Task: estimate the PBEsol result for the band of the Si-O stretch of OH bonded to Si (mixed with the motion of the slab's own bonds; the lower in wavenumber of 2 such; one mode per cell) at the reacting site before the step O-HfI3* + H2O → O-HfI2(OH)* + HI (earlier: HfI4 binds at O-H and loses I as HI) on α-cristobalite SiO2(101) surface with 4.9 single silanol groups per nm² (1.6 nm² supercell) (remark: not checked against measurements; rough, from few k-points).
Answer: sum of the two in-plane components of the infrared intensity per cell 6.9 km/mol

Q: What does rev-vdW-DF2 give for the band of the rock of CH3 bonded to O (4 modes per cell) at the reacting site after the step Si-H* + Si(nPr)(OMe)3 → Si-Si(nPr)(OMe)2* + MeOH on Si(100)-(2×1) with the dangling bond of each dimer atom saturated by H (1.2 nm² supercell) (remark: not checked against measurements; the product may have lower forms)?
A: The I_IR per cell (E ⊥ surface) is 1.2 km/mol.

Task: estimate the r2SCAN+rVV10 result for the band of the Hf-F stretch of F bonded to two Hf (3 modes per cell) on a-HfO2 (6.7 F/nm²) (1.2 nm² supercell) (remark: not checked against measurements; one small patch, and a learned potential made the glass; less sure, as it couples to atoms that were held).
Answer: I_IR per cell (E ⊥ surface) 71 km/mol

Task: estimate the PBEsol result for the band of the umbrella of CH3 bonded to three Mo (one mode per cell) at the reacting site after the step AlMe3 → AlMe2* + Me* on bare Mo(110) surface (1.1 nm² supercell) (remark: not checked against measurements; the product may have lower forms).
Answer: I_IR per cell (E ⊥ surface) 5.9 km/mol

Q: What does PBEsol give for the band of the scissor of SiH2 bonded to N and O (one mode per cell) at the reacting site before the step O-SiH2(NHtBu)* + H2O → O-SiH2(OH)* + tBuNH2 (earlier: SiH2(NHtBu)2 binds at O-H and loses NHtBu as tBuNH2) on amorphous InGaZnO4 with 6.9 OH per nm² (1.2 nm² cell) (remark: not checked against measurements; one small patch, and a learned potential made the glass)?
A: The I_IR per cell (E ⊥ surface) is 1.2 km/mol.

Task: estimate the PBEsol result for the band of the skeletal bend at CH bonded to two C (the 3rd highest in wavenumber of 3 such; one mode per cell) at the reacting site after the step N-H* + SiPh(OMe)3 → N-SiPh(OMe)2* + MeOH on β-Si3N4(0001) with 6.0 NH2/nm² and 6.0 NH/nm² (1.5 nm² supercell) (remark: not checked against measurements; the product may have lower forms; less sure, as it couples to atoms that were held).
Answer: I_IR per cell (E ⊥ surface) 0.0 km/mol

Task: estimate the r2SCAN+rVV10 result for the band of the bend of CH bonded to two C and Ru (mixed with the C-C stretch of CH bonded to two C and Ru; the highest in wavenumber of 7 such; one mode per cell) at the reacting site after the step aniline → NHPh* + H* (aniline dissociates at a bond to H) on bare Ru(0001) surface (1.0 nm² supercell) (remark: not checked against measurements; the product may have lower forms).
Answer: I_IR per cell (E ⊥ surface) 0.3 km/mol

Task: estimate the PBEsol result for the band of the symmetric N-C stretch of CH3 bonded to N (mixed with the bend of OH bonded to two Al; rock of CH3 bonded to N; one mode per cell) at the reacting site after the step O-H* + SiMe2(NMe2)2 → O-SiMe2(NMe2)* + HNMe2 on hydroxylated α-Al2O3(0001), with 15.3 bridging OH per nm² (1.4 nm² cell) (remark: not checked against measurements; the product may have lower forms; rough, from few k-points).
Answer: sum of the two in-plane components of the infrared intensity per cell 38 km/mol